DFT results

Compound & Symmetry & Theory & Maximum local magnetic moment [Bohr magnetons] & Volume magnetization μ_0M [T] & Absolute value of the spin polarization at E_F [%] & Energy of the lowest non-ferromagnetic order relative to the ferromagnetic state [meV per magnetic atom] \\
\hline
Fe1 Ga1 Mn1 & Pnma, #62 & r²SCAN & 3.38 & 1.69 & 27 & 96 \\
Ba1 O3 Pd1 & Pm-3m, #221 & r²SCAN & 0.23 & 0.10 & 44 & 5 \\